Computed values

amorphous Ga2O3, O atom (bonded to 3 Ga; 2.66 Å from the defect) at interstitial H (charge -1; as H on metal; nearest metals Ga at 1.5 Å, Ga at 2.9 Å, Ga at 2.9 Å, Ga at 3.0 Å and Ga at 3.0 Å) by LAK on r2SCAN geometries (remark: such values missed their lab check; a learned potential made the glass; usually not the lowest form at this charge; includes a lasting rearrangement of the glass) => ¹⁷O NMR quadrupolar coupling parameter C_Q -4.95 MHz
InGaZnO4 quenched into the amorphous state at 3 K ps⁻¹, O atom (bonded to 1 In and 2 Ga at 1.90 to 2.11 Å), melt-quench model no. 1, without defects by r2SCAN with semicore states (remark: such values missed their lab check; a learned potential made the glass) => ¹⁷O NMR quadrupolar coupling parameter C_Q 4.06 MHz
amorphous In-Ga mixed oxide with a molar In-to-Ga ratio of 1:1, O atom (bonded to 1 In and 2 Ga; 2.76 Å from the defect) at interstitial H (charge -1; as H on metal; nearest metals Ga at 1.5 Å, In at 1.9 Å, In at 3.1 Å, Ga at 3.2 Å and Ga at 3.2 Å) by HSE06 on r2SCAN geometries (remark: such values missed their lab check; a learned potential made the glass; usually not the lowest form at this charge) => ¹⁷O NMR quadrupolar coupling parameter C_Q 5.04 MHz
amorphous In-Zn mixed oxide with a molar In-to-Zn ratio of 1:3, O atom (bonded to 3 In and 1 Zn; 3.52 Å from the defect) at an O vacancy (charge +2; the missing O was bonded to 1 In and 3 Zn; nearest metals Zn at 2.1 Å, In at 2.2 Å, Zn at 2.3 Å, Zn at 2.4 Å and In at 3.4 Å) by LAK on r2SCAN geometries (remark: such values missed their lab check; a learned potential made the glass; includes a lasting rearrangement of the glass) => ¹⁷O NMR quadrupolar coupling parameter C_Q 2.51 MHz
amorphous In-Ga oxide (In:Ga = 2:1), O atom (bonded to 1 In and 2 Ga at 1.83 to 2.19 Å), defect-free, quenched sample 1 by LAK on r2SCAN geometries (remark: such values missed their lab check; a learned potential made the glass) => ¹⁷O NMR quadrupolar coupling parameter C_Q 6.30 MHz
amorphous In-Zn mixed oxide with a molar In-to-Zn ratio of 2:1, O atom (bonded to 3 In; 3.85 Å from the defect) at interstitial H (charge -1; as H on metal; nearest metals Zn at 1.7 Å, In at 1.8 Å, Zn at 3.0 Å, In at 3.2 Å and In at 3.3 Å) by HSE06 on r2SCAN geometries (remark: such values missed their lab check; a learned potential made the glass; usually not the lowest form at this charge) => ¹⁷O NMR quadrupolar coupling parameter C_Q 2.82 MHz
amorphous multicomponent oxide with In, Ga and Zn cations in a mole ratio of 2:1:1, O atom (bonded to 2 In, 1 Ga and 1 Zn; 3.19 Å from the defect) at an O vacancy holding one H (charge +1; as H on metal; the missing O was bonded to 1 In, 1 Ga and 2 Zn; nearest metals In at 1.9 Å, Zn at 2.0 Å, Zn at 2.1 Å, Ga at 2.2 Å and Ga at 3.6 Å) by LAK on r2SCAN geometries (remark: such values missed their lab check; a learned potential made the glass; the sign means little, as η is near 1) => ¹⁷O NMR quadrupolar coupling parameter C_Q 0.98 MHz
amorphous multicomponent oxide with In, Ga and Zn cations in a mole ratio of 3:1:2, O atom (of a hydroxyl; neighbours Zn at 1.94 Å (which has 4 O), In at 2.13 Å (4 O); H at 1.023 Å; 1.02 Å from the defect) at interstitial H (charge -1; as a hydroxyl; nearest metals Zn at 2.5 Å, Ga at 2.6 Å, Zn at 2.6 Å, Zn at 2.6 Å and In at 2.7 Å) by HSE06 on r2SCAN geometries (remark: such values missed their lab check; a learned potential made the glass; it may ionize in a larger cell; metals trap two of the electrons, and in HSE06 such forms are almost never as stable as charge +1; includes a lasting rearrangement of the glass) => ¹⁷O NMR quadrupolar coupling parameter C_Q 5.59 MHz, electric-field-gradient (EFG) asymmetry η 0.22
amorphous In-Ga-Zn oxide (In:Ga:Zn = 1:3:2), O atom (neighbours Ga at 1.85 Å (which has 4 O), Ga at 1.88 Å (4 O), In at 2.12 Å (5 O); 3.12 Å from the defect) at an O vacancy (charge +2; the missing O was bonded to 1 In and 2 Ga; nearest metals Ga at 2.2 Å, In at 2.6 Å, Ga at 3.0 Å, Zn at 3.4 Å and In at 3.5 Å) by r2SCAN meta-GGA (remark: such values missed their lab check; a learned potential made the glass; includes a lasting rearrangement of the glass) => ¹⁷O NMR quadrupolar coupling parameter C_Q 4.00 MHz, electric-field-gradient (EFG) asymmetry η 0.17
amorphous multicomponent oxide with In, Ga and Zn cations in a mole ratio of 2:3:1, O atom (bonded to 2 In and 2 Ga at 1.85 to 2.31 Å), melt-quench model no. 1, without defects by r2SCAN meta-GGA (remark: such values missed their lab check; a learned potential made the glass) => ¹⁷O NMR quadrupolar coupling parameter C_Q -2.40 MHz, electric-field-gradient (EFG) asymmetry η 0.30
amorphous In-Ga oxide (In:Ga = 1:5), O atom (bonded to 2 In and 1 Ga; 3.59 Å from the defect) at interstitial H (charge -1; as a hydroxyl; nearest metals Ga at 2.5 Å, Ga at 2.5 Å, Ga at 2.7 Å, Ga at 3.0 Å and Ga at 3.1 Å) by r2SCAN meta-GGA (remark: such values missed their lab check; a learned potential made the glass; metals trap two of the electrons, and in HSE06 such forms are almost never as stable as charge +1; includes a lasting rearrangement of the glass) => ¹⁷O NMR quadrupolar coupling parameter C_Q 4.84 MHz, electric-field-gradient (EFG) asymmetry η 0.38
amorphous multicomponent oxide with In, Ga and Zn cations in a mole ratio of 4:1:1, O atom (bonded to 4 In; 3.32 Å from the defect) at an O vacancy holding two H (charge 0; as two H on metals; the missing O was bonded to 4 In; nearest metals In at 2.2 Å, In at 2.2 Å, In at 2.2 Å, In at 2.3 Å and In at 3.7 Å) by HSE06 on r2SCAN geometries (remark: such values missed their lab check; a learned potential made the glass; includes a lasting rearrangement of the glass; the sign means little, as η is near 1) => ¹⁷O NMR quadrupolar coupling parameter C_Q -2.03 MHz